Simulation summary

Compound & Symmetry & Case & Theory & Mean distance to the nearest neighbour [Å] & Mean distance from the Os site to its first shell of neighbours [Å] \\
\hline
Os2GaP & P21 & on the lattice of Fe2GaP & DFT-PBE & 2.290 & 2.329 \\